Simulation summary

[r2SCAN+rVV10] Cs3O (space group P63/mcm): formation enthalpy = -0.92 eV per atom
[r²SCAN] Rb₈Au₅Cl (space group I4̄): formation enthalpy = -0.52 eV per atom
[r2SCAN+rVV10] C5H14Cl4N3Sb (space group P-1): formation enthalpy = -0.39 eV per atom
[r²SCAN] TiV₂Au (space group P4₂/mmc): formation enthalpy = -0.23 eV per atom
[r2SCAN+rVV10] K₂CaUS₄ (space group P2/m): formation enthalpy = -1.93 eV per atom
[r²SCAN] ScPtBi (space group F4̄3m): formation enthalpy = -1.06 eV per atom
[r²SCAN] Hf₂FePdBi₂ (space group I4̄2d): formation enthalpy = -0.29 eV per atom
[r²SCAN] W₁₂SiB₆ (space group Im3̄): formation enthalpy = -0.16 eV per atom
[r²SCAN] WRu₂Pt (space group P4/mmm): formation enthalpy = -0.18 eV per atom
[r2SCAN+rVV10] FrTlCl3 (space group R-3): formation enthalpy = -1.60 eV per atom
[r²SCAN] HfAgIn₂ (space group P4/mmm): formation enthalpy = -0.13 eV per atom
[r²SCAN] VRh₃Al₂ (space group P4/mmm): formation enthalpy = -0.90 eV per atom